Compound  Symmetry  Functional  Result
monoclinic RhPt3B2  Pm, No. 6  r2SCAN  mean Rh Bader volume 14.7 Å^3; mean Pt Bader volume 16.8 Å^3; mean B Bader volume 5.7 Å^3
Sr3Pd4Sn4  C2/m  r2SCAN  mean Sr Bader volume 20.4 Å^3; mean Pd Bader volume 26.9 Å^3; mean Sn Bader volume 29.1 Å^3
Zr3AgN  Pm-3m  r2SCAN  mean Zr Bader volume 16.1 Å^3; mean Ag Bader volume 28.4 Å^3; mean N Bader volume 12.4 Å^3
tetragonal Sc2RhAg  P4/mmm, No. 123  r2SCAN  mean Sc Bader volume 11.0 Å^3; mean Rh Bader volume 26.2 Å^3; mean Ag Bader volume 24.1 Å^3
Co14NiPd  Amm2  r2SCAN  mean Co Bader volume 10.7 Å^3; mean Ni Bader volume 10.8 Å^3; mean Pd Bader volume 14.3 Å^3
K2TiSnO4  Pmmn  r2SCAN  mean K Bader volume 19.3 Å^3; mean Ti Bader volume 8.4 Å^3; mean Sn Bader volume 24.7 Å^3; mean O Bader volume 17.5 Å^3
rhombohedral SrCu2Zn  R-3m, No. 166  r2SCAN  mean Sr Bader volume 21.6 Å^3; mean Cu Bader volume 20.4 Å^3; mean Zn Bader volume 20.1 Å^3
PdAu4In  C2/m  r2SCAN  mean Pd Bader volume 16.2 Å^3; mean Au Bader volume 18.5 Å^3; mean In Bader volume 14.9 Å^3